## VTiO4 (I-4m2, No. 119), external pressure of 4 GPa
DFT-LDA results
magnetic moment: 0.14 μB/atom